With PBEsol, we obtain for the (110) surface plane of CoCuAl (#216) (3.9 Å thick film) (remark: doubtful: it includes the strain energy of another functional's geometry) a surface energy of 1.6 J m-2.
Calculations on the (010) surface of Sb2SSeTe (P21/m) (4.1 Å film) with HSEsol yield a calculated bandgap energy of 2.3 eV.